{"formula": "orthorhombic Sr2CdO3", "sg": "Immm", "xc": "r²SCAN", "mean electron effective mass [m_e]": 0.34}